Calculations on L12 uranium trialuminide (uniaxial strain ∥ [001]: +0.75%) with HSE06 (remark: not the ground state; doubtful) yield a lowest zone-center optical phonon frequency (negative if imaginary) of 161.6 cm^-1. Calculations on Zn2SiSe4 (Fd-3m) with PBEsol yield a lowest zone-center optical phonon frequency (negative if imaginary) of -25.40 cm^-1. Calculations on NbGeSi2O8 (Pm) with MACE-MPA-0 (machine-learned potential) yield a lowest zone-center optical phonon frequency (negative if imaginary) of 138.1 cm^-1. Calculations on Ba2AuP (R3m) with PBEsol yield a lowest zone-center optical phonon frequency (negative if imaginary) of 53.68 cm^-1. Calculations on BaGa2B2Se7 (R32) with MACE-MPA-0 (machine-learned potential) yield a lowest zone-center optical phonon frequency (negative if imaginary) of -86.37 cm^-1. Calculations on Co3Pt2Cu (C2/m) with MACE-MPA-0 (machine-learned potential) yield a lowest zone-center optical phonon frequency (negative if imaginary) of 83.81 cm^-1. Calculations on Ti7GaN2 (Fm-3m) with MACE-MPA-0 (machine-learned potential) yield a lowest zone-center optical phonon frequency (negative if imaginary) of 75.42 cm^-1. With rVV10, we obtain for SnF4 (stannic fluoride) (C2/c) (under 2 GPa pressure) a lowest zone-center optical phonon frequency (negative if imaginary) of 109.3 cm^-1. With PBEsol, we obtain for LaFeGa5 (P4/mmm) (remark: not the ground state; doubtful) a lowest zone-center optical phonon frequency (negative if imaginary) of 56.99 cm^-1. With LDA, we obtain for SnGeS2 (P4/mmm) a lowest zone-center optical phonon frequency (negative if imaginary) of -141.1 cm^-1. With r²SCAN, we obtain for Co4AgAl5 (P4/mmm) a lowest zone-center optical phonon frequency (negative if imaginary) of 67.73 cm^-1. Calculations on Mg4GaPb5 (P4/mmm) with SevenNet-0 (machine-learned potential) yield a lowest zone-center optical phonon frequency (negative if imaginary) of 15.34 cm^-1. Calculations on HfSc3Zn8 (P3m1) with MACE-MPA-0 (machine-learned potential) yield a lowest zone-center optical phonon frequency (negative if imaginary) of 65.89 cm^-1. With GFN1-xTB (tight binding), we obtain for In6NP4As (P3m1) a lowest zone-center optical phonon frequency (negative if imaginary) of 16.15 cm^-1. With PBEsol, we obtain for ZrRuCuAl (F-43m) a lowest zone-center optical phonon frequency (negative if imaginary) of 134.3 cm^-1. Calculations on RbAsS3 (Immm) with PET-MAD-S 1.6 (machine-learned potential) yield a lowest zone-center optical phonon frequency (negative if imaginary) of 27.40 cm^-1. With PET-OMAD-S (machine-learned potential), we obtain for Cd3Mg2STe4 (Cm) a lowest zone-center optical phonon frequency (negative if imaginary) of 32.80 cm^-1. With PBEsol, we obtain for Ni3Sb2 (Ibam) a lowest zone-center optical phonon frequency (negative if imaginary) of 60.73 cm^-1. With PET-OMat-S (machine-learned potential), we obtain for Hf2MnFe3 (R-3m) a lowest zone-center optical phonon frequency (negative if imaginary) of 129.7 cm^-1. With PET-OMat-S (machine-learned potential), we obtain for LaNi2GeSb (P4/nmm) a lowest zone-center optical phonon frequency (negative if imaginary) of 37.79 cm^-1. With PET-OMat-S (machine-learned potential), we obtain for NaSn2Te3 (Immm) a lowest zone-center optical phonon frequency (negative if imaginary) of 42.65 cm^-1. Calculations on K3RhClF5 (Cm) with PET-MAD-S 1.6 (machine-learned potential) yield a lowest zone-center optical phonon frequency (negative if imaginary) of -44.51 cm^-1. With SevenNet-0+D3(BJ) (machine-learned potential), we obtain for C4H2N2O4 (P2_1/c) (under 6 GPa pressure) a lowest zone-center optical phonon frequency (negative if imaginary) of 112.7 cm^-1. With MACE-MPA-0 (machine-learned potential), we obtain for Sr5BiPO2 (Cm) a lowest zone-center optical phonon frequency (negative if imaginary) of 51.95 cm^-1. With PET-MAD-S 1.6 (machine-learned potential), we obtain for NbZn2Ge (P4/mmm) a lowest zone-center optical phonon frequency (negative if imaginary) of 105.9 cm^-1. Calculations on Ta2Ru5 (R-3m) with PET-OMAD-S (machine-learned potential) yield a lowest zone-center optical phonon frequency (negative if imaginary) of 29.05 cm^-1. Calculations on Cs2UO2Cl4 (caesium uranyl chloride) (C2/m) (+4.5% biaxial (010) strain at constant perpendicular cell length) with PBEsol yield a lowest zone-center optical phonon frequency (negative if imaginary) of 17.94 cm^-1, a direction-averaged optical dielectric constant of 2.781 and a zero-frequency electronic refractive index (directional average) of 1.667. In the lab, unstrained Cs2UO2Cl4 (C2/m) shows a refractive index of 1.614 (at 589 nm, least principal value). Calculations on TaCuAgAl (F-43m) with MACE-MPA-0 (machine-learned potential) yield a lowest zone-center optical phonon frequency (negative if imaginary) of 116.0 cm^-1. With rev-vdW-DF2, we obtain for HgP2 (P6_3/mmc) a lowest zone-center optical phonon frequency (negative if imaginary) of 15.91 cm^-1. Calculations on Ti6CoPd (Pm-3) with MACE-MPA-0 (machine-learned potential) yield a lowest zone-center optical phonon frequency (negative if imaginary) of 121.4 cm^-1. Calculations on Fe2Co7Ni3 (Cm) with EAM (force field) yield a lowest zone-center optical phonon frequency (negative if imaginary) of 88.19 cm^-1. With PBEsol, we obtain for Li3AcAs2 (P-3m1) a lowest zone-center optical phonon frequency (negative if imaginary) of 94.17 cm^-1.